First-principles data

Formula, Space group, System, Theory, Conduction band minimum below the vacuum level [eV]
orthorhombic Na2 Pt1 S2(010) surface, Immm, 9.9 Å thick film, HSEsol, 4.59
trigonal ordered W₀.₅Mo₀.₅AlN₂(112̄0) surface, P3m1, 6.0 Å thick film, HSE, 3.27
tetragonal Al1 In2 P1 Sb2(100) surface, I4̄m2, 6.6 Å thick film, HISS+SOC, 4.49
tetragonal As2 Ga2 In1 Sb1(100) surface, I4̄m2, 6.3 Å thick film, DFT-LDA, 4.70